monoclinic Rb₂YBiSe₄ (P2/m) / r2SCAN+rVV10 / single-axis rms displacement u_rms (Rb, 298 K) 0.131 angstrom / single-axis rms displacement u_rms (Y, 298 K) 0.097 angstrom / single-axis rms displacement u_rms (Bi, 298 K) 0.108 angstrom / single-axis rms displacement u_rms (Se, 298 K) 0.100 angstrom
tetragonal MnAl₂Te₄ (I4̄) / r2SCAN+rVV10 / single-axis rms displacement u_rms (Mn, 298 K) 0.128 angstrom / single-axis rms displacement u_rms (Al, 298 K) 0.117 angstrom / single-axis rms displacement u_rms (Te, 298 K) 0.117 angstrom
tetragonal Cr₂As (P4/nmm) / DFT-r2SCAN / single-axis rms displacement u_rms (Cr, 298 K) 0.089 angstrom / single-axis rms displacement u_rms (As, 298 K) 0.080 angstrom
monoclinic LaGaTe₂ (P2₁/m) / r2SCAN+rVV10 / single-axis rms displacement u_rms (La, 298 K) 0.092 angstrom / single-axis rms displacement u_rms (Ga, 298 K) 0.155 angstrom / single-axis rms displacement u_rms (Te, 298 K) 0.095 angstrom
Au3O4 (P21/c) / DFT-r2SCAN / single-axis rms displacement u_rms (Au, 298 K) 0.080 angstrom / single-axis rms displacement u_rms (O, 298 K) 0.096 angstrom
orthorhombic ordered Sn₀.₇₅Ge₀.₂₅O₂ (Immm) / DFT-r2SCAN / single-axis rms displacement u_rms (Sn, 298 K) 0.054 angstrom / single-axis rms displacement u_rms (Ge, 298 K) 0.056 angstrom / single-axis rms displacement u_rms (O, 298 K) 0.072 angstrom
tetragonal ordered BeSn₀.₅Si₀.₅P₂ (I4̄) / DFT-r2SCAN / single-axis rms displacement u_rms (Be, 298 K) 0.089 angstrom / single-axis rms displacement u_rms (Sn, 298 K) 0.077 angstrom / single-axis rms displacement u_rms (Si, 298 K) 0.074 angstrom / single-axis rms displacement u_rms (P, 298 K) 0.075 angstrom
rhombohedral Tb₇MnI₁₂ (R3̄) / r2SCAN+rVV10 / single-axis rms displacement u_rms (Tb, 298 K) 0.110 angstrom / single-axis rms displacement u_rms (Mn, 298 K) 0.100 angstrom / single-axis rms displacement u_rms (I, 298 K) 0.136 angstrom
orthorhombic ordered CsBr₀.₈Cl₀.₂ (Immm) / r2SCAN+rVV10 / single-axis rms displacement u_rms (Cs, 298 K) 0.188 angstrom / single-axis rms displacement u_rms (Br, 298 K) 0.193 angstrom / single-axis rms displacement u_rms (Cl, 298 K) 0.196 angstrom
hexagonal SrZn₅ (P6/mmm) / DFT-r2SCAN / single-axis rms displacement u_rms (Sr, 298 K) 0.096 angstrom / single-axis rms displacement u_rms (Zn, 298 K) 0.108 angstrom
hexagonal Rb₃OI (P6₃/mmc) / r2SCAN+rVV10 / single-axis rms displacement u_rms (Rb, 298 K) 0.187 angstrom / single-axis rms displacement u_rms (O, 298 K) 0.137 angstrom / single-axis rms displacement u_rms (I, 298 K) 0.174 angstrom
Ba2Nb15O32 (R-3) / DFT-r2SCAN / single-axis rms displacement u_rms (Ba, 298 K) 0.124 angstrom / single-axis rms displacement u_rms (Nb, 298 K) 0.073 angstrom / single-axis rms displacement u_rms (O, 298 K) 0.082 angstrom